{"formula": "molecule of O₂ occupying an interstice in an amorphous oxide of In and Ga in the atomic ratio 1:2", "case": "site: beside a void, form at q = 0: triplet O₂, metal bonds: none on either O", "xc": "DFT-HSE06", "remark": "a learned potential made the glass; not checked against measurements, and a related check on crystals missed; one site in one model", "effective two-electron correlation energy (U_eff) [eV]": 0.33}
{"formula": "an O vacancy near the interface of SiO2 on the polar faces of GaN", "case": "1.4 Å into the amorphous SiO2 from interface 2, the N face, (000-1), of GaN against SiO2, at a site bonded to 2 Si", "xc": "DFT-HSE06", "remark": "one site in one model; includes a wider rearrangement of the stack; not converged with the cell's size; this method missed its lab check", "effective correlation energy U_eff at charge state +1 [eV]": -2.44}
{"formula": "N_O in a-In₂O₃", "case": "site: O, original coordination: 4 In (2.17, 2.18, 2.29, 2.37 Å)", "xc": "DD-PBE0", "remark": "a learned potential made the glass; not checked against measurements, and a related check on crystals missed; a single hole may be bound too weakly; one site in one model", "effective two-electron correlation energy (U_eff) [eV]": -0.11}
{"formula": "O interstitial in an amorphous Ga-Zn mixed oxide (Ga:Zn = 2:1 by moles of metal)", "case": "site with a peroxide configuration at q = 0, one O bonded to two Ga (2.04, 2.21 Å), the other to Zn (1.94 Å) and Ga (2.03 Å)", "xc": "DFT-HSE06", "remark": "a learned potential made the glass; not checked against measurements, and a related check on crystals missed; a single hole may be bound too weakly; one site in one model", "effective two-electron correlation energy (U_eff) [eV]": -0.51}
{"formula": "interstitial H near the a-SiO₂/a-InGaZnO₄ interface (model 2)", "case": "on the a-SiO₂ side, 1.5 Å from interface 1, bonds to O: 1 at charge +1, 1 at charge -1", "xc": "HISS", "remark": "one site in one model; includes a wider rearrangement of the stack; the H stays a proton, with its electrons on the stack's own atoms; its depth differs with its charge; the same calculation in HSE06 missed its lab check", "effective correlation energy U_eff at charge state 0 [eV]": -1.61}
{"formula": "near-interface N vacancy in SiO₂/Si₃N₄", "case": "distance to interface 1 = 4.6 Å, in a-Si₃N₄, Si coordination number 3", "xc": "DFT-r2SCAN", "remark": "one site in one model; the same calculation in HSE06 missed its lab check", "effective correlation energy U_eff at charge state -1 [eV]": 0.46}
{"formula": "interstitial O in amorphous In-Ga-Zn oxide (In:Ga:Zn = 1:3:2)", "case": "at a site where it rests at charge 0 as a peroxide ion, with O bonded to Ga at 1.92 Å, Zn at 2.12 Å, and O bonded to Ga at 1.89 Å, Zn at 2.00 Å", "xc": "DFT-r2SCAN", "remark": "a learned potential made the glass; not checked against measurements, and a related check on crystals missed; a single hole may be bound too weakly; one site in one model", "effective two-electron correlation energy (U_eff) [eV]": -0.42}
{"formula": "O interstitial in an amorphous In-Ga mixed oxide (In:Ga = 1:1 by moles of metal)", "case": "at a site where it rests at charge 0 as a peroxide ion, with O bonded to Ga at 1.97 Å, In at 2.23 Å, In at 2.53 Å, and O bonded to Ga at 1.85 Å, In at 2.34 Å", "xc": "DD-PBE0", "remark": "a learned potential made the glass; not checked against measurements, and a related check on crystals missed; a single hole may be bound too weakly; one site in one model", "effective two-electron correlation energy (U_eff) [eV]": -1.40}
{"formula": "interstitial-type H defect near the interface of an orthorhombic Hf₀.₅Zr₀.₅O₂(100) layer on non-crystalline SiO₂", "case": "4.1 Å into the orthorhombic Hf0.5Zr0.5O2 from interface 1, bonded to 1 O at charge +1, bonded to 1 Hf + 1 Zr at charge -1", "xc": "TASK", "remark": "one site in one model; the H stays a proton, with its electrons on the stack's own atoms; the same calculation in HSE06 missed its lab check", "effective correlation energy U_eff at charge state 0 [eV]": -2.88}
{"formula": "an O vacancy near the interface of HfO2/SiO2 on Si(110)", "case": "4.8 Å into the amorphous HfO2 from interface 2, the first interface of SiO2 with HfO2, at a site bonded to 3 Hf", "xc": "HISS", "remark": "one site in one model; not converged with the cell's size; a lower structure may be missing; the same calculation in HSE06 missed its lab check", "effective correlation energy U_eff at charge state +1 [eV]": 0.42}
{"formula": "missing Si atom near the interface of SiO₂ with Si(001) (model 3)", "case": "Δz = 8.8 Å into Si from interface 2, site with coordination 4 (all Si)", "xc": "DFT-r2SCAN", "remark": "one site in one model; the same calculation in HSE06 missed its lab check", "effective correlation energy U_eff at charge state +1 [eV]": 0.25}
{"formula": "interstitial O in amorphous In-Ga-Zn oxide (In:Ga:Zn = 2:1:1)", "case": "at a site where it rests at charge 0 as a peroxide ion, with O bonded to Ga at 2.09 Å, In at 2.29 Å, and O bonded to In at 2.18 Å, In at 2.19 Å", "xc": "DD-PBE0", "remark": "a learned potential made the glass; not checked against measurements, and a related check on crystals missed; a single hole may be bound too weakly; one site in one model", "effective two-electron correlation energy (U_eff) [eV]": -0.58}